Computed values

| Formula | Symmetry | Case | Functional | Result |
|---|---|---|---|---|
| monoclinic AuGaSSe | Cm | +1% biaxial strain in the (001) plane | r2SCAN+D3(BJ) | longest distance from Ga to its first shell of neighbours 2.551 Å; strain normal to the (001) plane -1.550 % |
| monoclinic Ga$_2$AlN$_3$ | Cm | +0.75% biaxial strain in the (001) plane | DFT-PBEsol | longest distance from Ga to its first shell of neighbours 1.973 Å; strain normal to the (001) plane -0.569 % |
| monoclinic InGa$_3$Al$_2$N$_6$ | Cm | -1.5% biaxial strain in the (010) plane | DFT-PBEsol | longest distance from Ga to its first shell of neighbours 1.962 Å; strain normal to the (010) plane 1.099 % |
| orthorhombic Ag$_5$CuGaSn | Pmm2 | -0.75% uniaxial strain along [100] | DFT-PBE | longest distance from Ga to its first shell of neighbours 2.998 Å; mean transverse strain 0.284 % |